DFT results

Crystal, Space group, Method, Density of states within about 0.4 eV of the Fermi level [states/eV per atom]
Se2Ta, "P-6m2, hexagonal", DFT (LDA), 0.661